Simulation summary

crystal, symmetry, case, method, remark, result, measured
W3Ge2Si4, No. 42, -, WC, doubtful, density of states within about 0.2 eV of the Fermi level 0.120 states/eV per atom, -
Ag3NO4, P-43n, -, MACE-MPA-0 (machine-learned potential), -, lowest optical phonon at the zone centre (negative if imaginary) -33.03 cm⁻¹, -
In2Sc2YN5, No. 71, -, SevenNet-0 (machine-learned potential), -, energy of formation -1.0 eV/atom, -
MnS, Cmc21, "+1% uniaxial strain along [001], other dimensions held", DFT-PBEsol, -, mean distance to the nearest neighbour 2.322 Å; shortest distance from Mn to its first shell of neighbours 2.322 Å; longest distance from Mn to its first shell of neighbours 2.339 Å, -
MgCdTe2, No. 115, -, DFT-PBE, -, volume 35 Å³/atom, -
VNb2Mo3S12, -, sheet, MS2, -, work function 6.1 eV, -
CsCl-type RuSi, -, -, MACE-MPA-0 (machine-learned potential), -, energy of formation -0.6 eV/atom, RuSi (phase not stated): formation enthalpy -67 kJ/mol (298 K)
AlB3N4, No. 12, +0.5% biaxial strain in the (001) plane, PBE0@PBE, -, computed band gap 4.8 eV, -
TaSiC2, P3m1, -, LAK, -, density of states within about 0.4 eV of the Fermi level 0.266 states/eV per atom, -
HFeSe2, No. 2, at 6 GPa, DFT-PBEsol, -, computed band gap 0.0 eV, -
NiCo2Fe3, No. 123, +3.6% shear strain between [100] and [001], MACE-MPA-0 (machine-learned potential), -, energy relative to the unstrained cell 6.275 meV/atom; shear stress 4.765 GPa, -
GaAl2B2N5, R3m, -1.2% uniaxial strain along [0001], DFT-PBE, -, lowest optical phonon at the zone centre (negative if imaginary) 111.8 cm⁻¹; mean electronic relative permittivity 5.017; long-wavelength refractive index (mean over directions) 2.240; birefringence (extraordinary less ordinary index) -0.049, -